DFT results

r²SCAN run on Nb2N (space group P-3m1) finished: magnetization M = 0.00 μB per atom
r²SCAN run on AuSi2P3(110) surface (space group Imm2) (remark: perhaps lowered by a distortion) finished: E_surf = 0.72 J/m^2
r²SCAN run on CaIrP (space group P2_13) finished: V/N = 19.7 A^3/atom
r²SCAN run on Ta6O(132) surface (space group C2/c) finished: work function φ = 4.42 eV
r²SCAN run on Ti4GeN3(10-12) surface (space group P6_3/mmc) finished: E_surf = 1.91 J/m^2
r²SCAN run on Ti5Si3C(10-11) surface (space group P6_3/mcm) finished: E_surf = 2.29 J/m^2
strained cells' levels (r2SCAN, without spin-orbit coupling) run on Ag2InGaTe2Se2 (space group P1) finished: DP constant for holes = 2.6 eV
Boltzmann equation in PET-MAD, on a structure that the potential relaxed and DFT didn't run on Cd2Pt3O8 (space group R-3m), temperature: 300 finished: mean lattice thermal conductivity κL at 300 K (BTE, machine learning potential) = 16.03 W/(m K), MLIP-BTE lattice thermal conductivity κL in the best-conducting direction at 300 K = 19.60 W/(m K), min. principal κL (300 K, BTE, MLIP) = 8.89 W/(m K), ratio of maximum to minimum directional lattice thermal conductivity at 300 K from the Boltzmann transport equation with a machine learning interatomic potential = 2.21, orientation-averaged phonon thermal conductivity at 300 K excluding phonon-isotope scattering (BTE with MLIP force constants) = 16.24 W/(m K), MLIP-predicted mean relative line width of the phonon modes at 300 K from the Peierls-Boltzmann equation = 0.99 %
r²SCAN run on RuBe3 (space group P21/c) finished: G-modulus = 137 GPa, elastic modulus (E) = 332 GPa
HSE run on K2TiMoN4 (space group Pca2_1) finished: magnetization M = 0.00 μB per atom
r²SCAN run on Fe7Si3 (space group R-3m) finished: magnetization M = 0.00 μB per atom
r2SCAN with independent particles and HSE06's gap, at 589 nm run on Ba3ZrSnO6 (space group R-3c) finished: birefringence Δn at 589 nm for a photon energy below the direct gap = 0.026, refractive index n at 589 nm (below the direct band gap) = 2.33